First-principles data

PBEsol on HSE06 geometries predicts that vanadium (V, which isn't a vacancy) on Ga's site in zinc-blende GaAs (space group F-43m) (charge -1, spin 3/2, about C3v symmetry, nucleus: As with 4 Ga at 2.44 to 2.45 Å, 6.31 Å from the atom with the most spin, mean of 3 alike) (remark: rough, as it's sensitive to the k-mesh) has a CQ(⁷⁵As) of -10.2 MHz. r2SCAN on HSE06 geometries gives As on N's site next to Fe on Ga's site in wurtzite GaN (space group P63mc) (charge -1, spin 2, about C1 symmetry, nucleus: As with 3 Ga at 2.26 Å and 1 Fe at 2.31 Å, part of the defect, 2.31 Å from the atom with the most spin) a CQ(⁷⁵As) of -30.8 MHz and a Voronoi spin population of the atom of 0.070 electrons.